Computed values

| Compound | Case | Method | Remark | Al 2p3/2 CLS (reference: Al coordinated to 3 C in a free Et3Al molecule) [eV] |
|---|---|---|---|---|
| hydroxylated α-Al2O3(0001), with 15.3 bridging OH per nm² | Al atom (in C2H6AlO; bonded to O and C, and to 2 O of the surface) of the adsorbed product of the step O-AlEt2* + H2O → O-AlEt(OH)* + C2H6 (earlier: AlEt3 monomer binds at O-H and loses Et as C2H6), coverage 0.73 per nm² | PBEsol ΔSCF on r2SCAN+rVV10 geometries | not checked against measurements; the product may have lower forms | -1.49 |